ωB97M-V with measured sublimation enthalpies and rev-vdW-DF2's formation energy of the solid predicts that the reaction 3/4 [Al(N(CH3)2)3]2(g) + IrCl(CO)3(g) → IrAl(s) + 1/2 Al(N(CH3)2)Cl2(g) + 4 CH3NCH2(g) + 3 CO(g) + 2 H2(g) (remark: this method missed its lab check) has a reaction enthalpy at 298 K of 5.32 eV.
r²SCAN predicts that an O atom (bonded to 3 In and 1 Zn; 2.50 Å from the defect) at interstitial H (charge -1; as H on metal; nearest metals In at 1.8 Å, In at 1.9 Å, Zn at 2.9 Å, In at 3.0 Å and Zn at 3.4 Å) in amorphous indium-zinc oxide (2:1 In:Zn) (remark: such values missed their lab check; a learned potential made the glass; usually not the lowest form at this charge; the sign means little, as η is near 1) has a C_Q (e²qQ/h) of ¹⁷O of -2.96 MHz and an asymmetry ηQ of the quadrupole coupling tensor of 0.92.